{"compound": "Ga (elemental gallium)", "space_group": "Cmce", "experiment": "density = 5.907 g/cm³ (orthorhombic, A11), cohesive energy = 277 kJ/mol (atomisation enthalpy)", "method": "r2SCAN meta-GGA", "calculated density [g/cm^3]": 6.03, "E_compound − E_competing phases [meV/atom]": 0, "atomisation energy per atom [eV per atom]": 2.84, "density of states at the Fermi energy [per eV per atom]": 0.16}
{"compound": "ScZr3Be2B6", "space_group": "P6/mmm", "method": "r2SCAN meta-GGA", "calculated density [g/cm^3]": 5.08, "E_compound − E_competing phases [meV/atom]": 40, "atomisation energy per atom [eV per atom]": 6.29, "density of states at the Fermi energy [per eV per atom]": 0.27}
{"compound": "Nb3As2Te2", "space_group": "P-3m1", "method": "r²SCAN+rVV10", "calculated density [g/cm^3]": 7.52, "E_compound − E_competing phases [meV/atom]": 52, "atomisation energy per atom [eV per atom]": 5.12, "density of states at the Fermi energy [per eV per atom]": 0.54}
{"compound": "Hf3Zn3LuF21", "space_group": "C2/c", "method": "r2SCAN meta-GGA", "calculated density [g/cm^3]": 4.72, "E_compound − E_competing phases [meV/atom]": 37, "atomisation energy per atom [eV per atom]": 5.26}
{"compound": "Sn2ZrO6", "space_group": "Pca2_1", "method": "r2SCAN meta-GGA", "calculated density [g/cm^3]": 6.49, "E_compound − E_competing phases [meV/atom]": 27, "atomisation energy per atom [eV per atom]": 5.72}
{"compound": "Pt2Li2As", "space_group": "C2/c", "method": "r2SCAN meta-GGA", "calculated density [g/cm^3]": 9.37, "E_compound − E_competing phases [meV/atom]": 54, "atomisation energy per atom [eV per atom]": 4.11, "density of states at the Fermi energy [per eV per atom]": 0.12}
{"compound": "Mo3VN", "space_group": "P4/nmm", "method": "r2SCAN meta-GGA", "calculated density [g/cm^3]": 8.89, "E_compound − E_competing phases [meV/atom]": 131, "atomisation energy per atom [eV per atom]": 5.68, "density of states at the Fermi energy [per eV per atom]": 0.48}
{"compound": "ZnSrOSe", "space_group": "R3m", "method": "rev-vdW-DF2", "calculated density [g/cm^3]": 4.93, "E_compound − E_competing phases [meV/atom]": 8}
{"compound": "MoCu2O4", "space_group": "C2/c", "method": "r²SCAN+U", "calculated density [g/cm^3]": 5.47, "E_compound − E_competing phases [meV/atom]": 41}
{"compound": "BiSbTe3", "space_group": "R3m", "method": "r²SCAN+rVV10", "calculated density [g/cm^3]": 6.98, "E_compound − E_competing phases [meV/atom]": 2, "atomisation energy per atom [eV per atom]": 2.77}
{"compound": "half-Heusler SnPtMg", "method": "r2SCAN meta-GGA", "calculated density [g/cm^3]": 8.99, "E_compound − E_competing phases [meV/atom]": -35, "atomisation energy per atom [eV per atom]": 4.28, "density of states at the Fermi energy [per eV per atom]": 0.41}
{"compound": "γ-trilithium nitride", "experiment": "Li3N (P6/mmm): density = 1.27 g/cm³", "method": "r2SCAN meta-GGA", "calculated density [g/cm^3]": 1.89, "E_compound − E_competing phases [meV/atom]": 157}
{"compound": "VNi2O4F", "space_group": "C2/c", "method": "r²SCAN+U", "calculated density [g/cm^3]": 4.46, "E_compound − E_competing phases [meV/atom]": 76}
{"compound": "Tm3As2S3", "space_group": "I4/mmm", "method": "r²SCAN+rVV10", "calculated density [g/cm^3]": 7.61, "density of states at the Fermi energy [per eV per atom]": 0.153}
{"compound": "V3BN", "space_group": "Pnma", "method": "r2SCAN meta-GGA", "calculated density [g/cm^3]": 6.08, "E_compound − E_competing phases [meV/atom]": 198, "atomisation energy per atom [eV per atom]": 5.82, "density of states at the Fermi energy [per eV per atom]": 0.48}
{"compound": "In3SeS3", "space_group": "R-3m", "method": "r²SCAN+rVV10", "calculated density [g/cm^3]": 5.14, "E_compound − E_competing phases [meV/atom]": 47, "atomisation energy per atom [eV per atom]": 3.53, "density of states at the Fermi energy [per eV per atom]": 0.03}
{"compound": "InYTeSe", "space_group": "R3m", "method": "r2SCAN meta-GGA", "calculated density [g/cm^3]": 5.42, "E_compound − E_competing phases [meV/atom]": 65, "atomisation energy per atom [eV per atom]": 4.16}
{"compound": "Bi2Al2Sr", "space_group": "R-3m", "method": "HSE06+D3", "calculated density [g/cm^3]": 6.14, "E_compound − E_competing phases [meV/atom]": 119}
{"compound": "In2Cd3Se6", "space_group": "P-3m1", "method": "r²SCAN+rVV10", "calculated density [g/cm^3]": 5.53, "E_compound − E_competing phases [meV/atom]": 112, "atomisation energy per atom [eV per atom]": 2.92, "density of states at the Fermi energy [per eV per atom]": 0.26}
{"compound": "Al2Ga2Hg", "space_group": "R-3m", "method": "r²SCAN+rVV10", "calculated density [g/cm^3]": 7.09, "E_compound − E_competing phases [meV/atom]": 122, "atomisation energy per atom [eV per atom]": 2.74, "density of states at the Fermi energy [per eV per atom]": 0.37}
{"compound": "Fe6Ga2GeAsTe6", "space_group": "P3m1", "method": "r2SCAN meta-GGA", "calculated density [g/cm^3]": 6.23, "E_compound − E_competing phases [meV/atom]": 53, "atomisation energy per atom [eV per atom]": 3.53, "density of states at the Fermi energy [per eV per atom]": 0.34}
{"compound": "Ni5Al6O14", "space_group": "P-1", "method": "r2SCAN meta-GGA", "calculated density [g/cm^3]": 4.91, "E_compound − E_competing phases [meV/atom]": 48, "atomisation energy per atom [eV per atom]": 5.80}
{"compound": "Ru3ZrC", "space_group": "Pm-3m", "method": "r2SCAN meta-GGA", "calculated density [g/cm^3]": 9.99, "E_compound − E_competing phases [meV/atom]": 30, "atomisation energy per atom [eV per atom]": 6.81, "density of states at the Fermi energy [per eV per atom]": 0.27}
{"compound": "Co3YO6", "space_group": "Cmcm", "method": "r2SCAN meta-GGA", "calculated density [g/cm^3]": 5.59, "E_compound − E_competing phases [meV/atom]": 4, "atomisation energy per atom [eV per atom]": 5.50}